DFT results

1. [TiCl4(OH)(H2O)]²⁻ dissolved in water, S = 1/2 state in an octahedral environment: ωB97M-V/SMD//B3LYP-D4 with no outer waters intrinsic atomic orbital charge on Ti 1.12 e, mean intrinsic atomic orbital charge per Cl ligand -0.68 e, intrinsic atomic orbital charge on the water ligand 0.10 e, intrinsic atomic orbital charge on the hydroxide ligand -0.49 e, intrinsic atomic orbital charge on the most positive H 0.415 e, spin population on Ti 0.97